Computed values

At the rev-vdW-DF2//r2SCAN+rVV10 level, the reaction InI2* + F* + SiI4(g) → InI3* + SiFI3(g) at a top In atom (originally bonded to 3 O and 3 F) on surface-fluorinated bixbyite In$_{2}$O$_{3}$(111) (F coverage: 3.4 atoms/nm²) (1.78 nm² surface cell) (remark: not checked against measurements; a state may be metastable) shows a reaction energy of the ligand's uptake of -0.83 eV. According to PBEsol on r2SCAN+rVV10 geometries, an M-phase (P21/c) ZrO$_{2}$ (001) film with 6 layers of metal ions and vacuum on both sides (2×1 cell, bare, doped with 1 N for O and 1 F for O per 54 Å² cell, dopants in the middle layers) (remark: not checked against measurements) has a N incorporation energy from HF and NH$_{3}$ with H$_{2}$O formed of 1.690 eV per N and an abs. change in face-to-face E$_{vac}$ offset (doped vs. undoped) of 0.11 eV.